Calculations on the (10-11) surface of LaYO3 in P6/mmm (4.0 Å film) with HSE yield an ionisation energy of 4.85 eV.
With HSE, we obtain for a thin (010)-oriented layer of YbF3 (approx. thickness 10 Å, Br instead of the outermost F) (remark: doubtful: the result may owe much to the strain of another method's geometry; 4f levels left out) an ionisation energy of 5.93 eV.
Calculations on a sheet of Hf4ZrSe10 in C2/m (1 layer) with r2SCAN+D3(BJ) yield an ionisation energy of 5.91 eV.
Calculations on an isolated sheet of ordered SnS1.5Se0.5 in Cm, no. 8 (2-layer) with rev-vdW-DF2 (remark: doubtful) yield an ionisation energy of 6.62 eV.
Calculations on an isolated sheet of ZrSnS4 in P21/m, no. 11 (layer number N = 1) with optB86b-vdW yield an ionisation energy of 6.74 eV.
With HSE12s, we obtain for the (10-10) surface of FrMnBr3 in P63/mmc (19.8 Å film) (remark: not the ground state) an ionisation energy of 6.16 eV.
With r²SCAN, we obtain for the YSc2N3 (100) surface in Cmcm, no. 63 (film 11.4 angstroms in thickness) an ionisation energy of 3.52 eV.
Calculations on a sheet of AsS2 in C2 (1 layer) with rVV10 yield an ionisation energy of 5.80 eV.
With HSEsol, we obtain for the ordered PbS0.4Se0.2Te0.4 (010) surface in Imm2, no. 44 (film 9.3 angstroms in thickness) an ionisation energy of 4.88 eV.
With N12-SX, we obtain for the Ag2TeI4 (100) surface in I4/m, no. 87 (film 12.0 angstroms in thickness) an ionisation energy of 6.50 eV.
Calculations on a (11-20) film of MgCd2HgTe4 (about 9 Å thick, with Se for the outermost Te) with HSE yield an ionisation energy of 5.95 eV.
With rev-vdW-DF2, we obtain for the pyrite-type GeN2 (001) surface (film 4.7 angstroms in thickness) an ionisation energy of 5.44 eV.
With r2SCAN+D3(BJ), we obtain for an isolated sheet of As2Se3 in C2/m, no. 12 (layer number N = 1) an ionisation energy of 5.21 eV.
With HISS, we obtain for the (100) surface of BaS3 in Aea2 (3.4 Å film) an ionisation energy of 5.02 eV.
With r²SCAN, we obtain for the AgHg2AlS4 (100) surface in I-42m, no. 121 (film 11.5 angstroms in thickness) an ionisation energy of 6.59 eV.
With PBEsol+D3(BJ), we obtain for the α-CuAlBr4 (101) surface (film 5.0 angstroms in thickness) an ionisation energy of 6.09 eV.
With r²SCAN, we obtain for the TiGeO4 (100) surface in I-4m2, no. 119 (film 9.3 angstroms in thickness) an ionisation energy of 7.23 eV.
With r²SCAN, we obtain for the AgBr3 (11-20) surface in R-3m, no. 166 (film 8.4 angstroms in thickness) an ionisation energy of 6.59 eV.
Calculations on the CsPb2Cl5 (100) surface in Immm, no. 71 (film 4.3 angstroms in thickness) with HLE16 yield an ionisation energy of 7.92 eV.
Calculations on the (010) surface of Ag2GeTe3 in Cmc21 (7.6 Å film) with GGA-PBEsol yield an ionisation energy of 5.02 eV.
With DFT-LDA, we obtain for the KAsF6 (010) surface in C2/m, no. 12 (film 3.8 angstroms in thickness) an ionisation energy of 9.46 eV.
Calculations on the Mg2HfO4 (110) surface in C2/m, no. 12 (film 12.6 angstroms in thickness) with HSE yield an ionisation energy of 6.61 eV.
Calculations on the ordered AlAs0.6Sb0.4 (010) surface in Cm, no. 8 (film 6.2 angstroms in thickness) with MS0 yield an ionisation energy of 5.43 eV.
Calculations on the (010) surface of Ga2NP in Cm (5.3 Å film) with r²SCAN yield an ionisation energy of 5.51 eV.
With DFT-LDA, we obtain for an isolated sheet of Mg2MnCl6 an ionisation energy of 6.52 eV.
Calculations on the CoOsF6 (11-20) surface in R-3, no. 148 (film 5.2 angstroms in thickness) with LDA+U yield an ionisation energy of 7.29 eV.
With r²SCAN, we obtain for the (100) surface of Ba2TiSe4 in I4/mmm (7.4 Å film) (remark: doubtful: the cell's symmetry or starting geometry may have kept it from a lower structure) an ionisation energy of 4.27 eV.
Calculations on an isolated sheet of ordered BiSbS1.5Se1.5 in Pmc21, no. 26 (layer number N = 1) with rev-vdW-DF2 (remark: doubtful) yield an ionisation energy of 5.74 eV.
Calculations on a neutral S vacancy (next to 2 In and 1 Sc) in a sheet of ScInS3 (20-atom cell) with BLYP (remark: doubtful) yield an ionisation energy of 5.87 eV.
With MS0, we obtain for the (100) surface of LaAgO in P4/nmm (6.0 Å film) an ionisation energy of 2.31 eV.
Calculations on the BaMgH4 (110) surface in Cmcm, no. 63 (film 11.8 angstroms in thickness) with HSE yield an ionisation energy of 3.82 eV.
With TASK, we obtain for an isolated sheet of MoSeTe in Imm2, no. 44 (2-layer) an ionisation energy of 4.94 eV.